Ni3GaP3 [Cm, no. 8] | r²SCAN+rVV10 | formation energy from the elements: -0.36 eV atom⁻¹
Li2AgSiO4 [I-42m, no. 121] | HSE | calculated min. direct gap: 1.73 eV
TiTaC [Pmn2_1, no. 31] | r²SCAN | volumetric mass density: 9.87 g/cm³ | cohesive energy per atom: 7.44 eV atom⁻¹ | electronic density of states at the Fermi level N(EF): 0.362 per eV per atom
Ti2GeO5 [P21/c] | r²SCAN+U | volumetric mass density: 4.32 g/cm³ | formation energy with respect to competing phases: 34 meV/atom
In4AlN5 [Cmc21] | r²SCAN | volumetric mass density: 6.43 g/cm³ | formation energy with respect to competing phases: 21 meV/atom | cohesive energy per atom: 4.10 eV atom⁻¹
ZnHfO3 [Pc, no. 7] | r²SCAN | volumetric mass density: 8.44 g/cm³ | formation energy with respect to competing phases: 31 meV/atom | cohesive energy per atom: 6.18 eV atom⁻¹
Be2SiO4 (beryllium silicate) [I-42d, no. 122] | r²SCAN, harmonic | lowest optical phonon frequency ω_opt(Γ) in r2SCAN (< 0 if imaginary): 304 1/cm | maximum Γ-point phonon frequency ω_max (r²SCAN, no non-analytic term correction): 951 1/cm | ω_min at cell-doubling q-points (r2SCAN, negative if imaginary): 175 1/cm | frequency of the most unstable phonon mode from r2SCAN (negative, or 0 if all modes are stable): 0 1/cm | highest phonon frequency calculated with r2SCAN: 1102 1/cm | avg. phonon freq. (DFT, r2SCAN): 593 1/cm
Cu2Co3O5 [Pc, no. 7] | r²SCAN+U | formation energy with respect to competing phases: 48 meV/atom